DFT results

## tetragonal SiS2 (I-42d), (110) surface, 11.7 Å film
DFT (PBEsol) results
CBM depth below vacuum: 4.34 eV

## rutile-type MnF₂, neutral fluorine monovacancy (V_{F}), 24-atom cell
AM05 results
total spin magnetic moment of the cell: 1 μ_B
maximum spin magnetic moment on a single atom: 4.129 μ_B

## cubic InP (F-43m), neutral indium self-interstitial (Inᵢ), 32-atom cell, P-rich
r2SCAN+D4 results
remark: doubtful: it includes the strain energy of another functional's geometry
energy of formation: 4.84 eV

## AlInAsSb (R3m), neutral indium monovacancy (V_{In}), 28-atom cell
DFT (PBE) results
D(E) averaged from about 0.4 eV below to about 0.4 eV above E_F: 0.234 states/eV per atom

## AgPt (P4/mmm)
PET-OMAD-S (machine-learned potential) results
shear modulus (VRH average): 56.88 GPa
E_Hill: 154.5 GPa
isotropic Poisson ratio (VRH): 0.358
polycrystalline longitudinal sound velocity: 4.000 km s⁻¹
isotropic aggregate V_S: 1.882 km s⁻¹
Debye temperature Θ_D from the average sound velocity: 252.0 K

## rhombohedral GeTe(11-20), 8.3 Å film
DFT (LDA) results
remark: doubtful: it includes the strain energy of another functional's geometry
γ_surf: 0.47 J/m2

## AlGa₂N₃ (P6₃mc), neutral gallium monovacancy (V_{Ga}) (site 2 of 2), 48-atom cell
DFT (PBE) results
remark: doubtful
total spin magnetic moment of the cell: 2.981 μ_B

## Ga2AsSb (Pmm2), Sn substituting for As (site 1 of 2), 1 in 6
DFT (PBEsol) results
calculated gap between the highest occupied and lowest unoccupied levels: 0.000 eV